Calculated properties

Crystal & Symmetry & Functional & Result \\
\hline
Ni2Ag3Cu2Ga & Pmmm & PBEsol & volume 13.5 Å³ per atom \\
TaVSe$_{5}$ & Cmmm, No. 65 & PBEsol & lowest optical phonon at the zone centre (negative if imaginary) -111.3 cm⁻¹ \\